According to rVV10, Pb2TiRuO6 in Pm (remark: doubtful: the cell and its end members may not have kept one structure) has a mixing energy relative to PbRuO3 and PbTiO3 in the P21/m structure of 22.57 meV atom⁻¹.